{"formula": "triclinic Co2Hf2NbN5 (cobalt hafnium niobium nitride)", "sg": "P1", "xc": "DFT (r2SCAN)", "energy gain of the FM state over the most stable alternative spin configuration [meV per magnetic atom]": -44}
{"formula": "cubic CuCr4VS8 (copper chromium vanadium sulfide)", "sg": "F-43m", "xc": "DFT (r2SCAN)", "energy gain of the FM state over the most stable alternative spin configuration [meV per magnetic atom]": 26}
{"formula": "monoclinic CuAlCrO4 (copper aluminum chromium oxide)", "sg": "C2/c", "xc": "r2SCAN+U", "energy gain of the FM state over the most stable alternative spin configuration [meV per magnetic atom]": -74}
{"formula": "trigonal YTiRuO6 (yttrium titanium ruthenium oxide)", "sg": "P-31c", "xc": "DFT (r2SCAN)", "energy gain of the FM state over the most stable alternative spin configuration [meV per magnetic atom]": -15}
{"formula": "monoclinic VOF", "sg": "P2/m", "xc": "r2SCAN+U", "energy gain of the FM state over the most stable alternative spin configuration [meV per magnetic atom]": -56}
{"formula": "tetragonal Fe3CoAl6 intermetallic", "sg": "P4/mmm", "xc": "DFT (r2SCAN)", "remark": "the magnetic order is undecided", "energy gain of the FM state over the most stable alternative spin configuration [meV per magnetic atom]": -48}
{"formula": "AgCuSF6", "sg": "P1", "xc": "r2SCAN+rVV10", "energy gain of the FM state over the most stable alternative spin configuration [meV per magnetic atom]": -29}
{"formula": "Cr3TeSe2", "sg": "Cmcm", "xc": "r2SCAN+rVV10", "energy gain of the FM state over the most stable alternative spin configuration [meV per magnetic atom]": 30}
{"formula": "orthorhombic ThFe2GeC", "sg": "Cmcm", "xc": "DFT (r2SCAN)", "energy gain of the FM state over the most stable alternative spin configuration [meV per magnetic atom]": -178.4}
{"formula": "Ti6Co2AuC6", "sg": "Cmme", "xc": "DFT (r2SCAN)", "remark": "the magnetic order is undecided", "energy gain of the FM state over the most stable alternative spin configuration [meV per magnetic atom]": -3}
{"formula": "monoclinic NbO2 (niobium oxide)", "sg": "C2/m", "xc": "r2SCANh", "energy gain of the FM state over the most stable alternative spin configuration [meV per magnetic atom]": 2}
{"formula": "In2RuO5", "sg": "P-3c1", "xc": "DFT (r2SCAN)", "remark": "the magnetic order is undecided", "energy gain of the FM state over the most stable alternative spin configuration [meV per magnetic atom]": -0.1}
{"formula": "KBaLaTi2ReO9", "sg": "P3m1", "xc": "r2SCAN+U", "energy gain of the FM state over the most stable alternative spin configuration [meV per magnetic atom]": -141}
{"formula": "orthorhombic Mn2Ir intermetallic", "sg": "Cmcm", "xc": "DFT (r2SCAN)", "energy gain of the FM state over the most stable alternative spin configuration [meV per magnetic atom]": -331}
{"formula": "cubic Mn3Si (manganese silicide)", "sg": "Pm-3m", "xc": "DFT (r2SCAN)", "energy gain of the FM state over the most stable alternative spin configuration [meV per magnetic atom]": -119}
{"formula": "Ag4RuO5", "sg": "P-1", "xc": "DFT (r2SCAN)", "energy gain of the FM state over the most stable alternative spin configuration [meV per magnetic atom]": -43}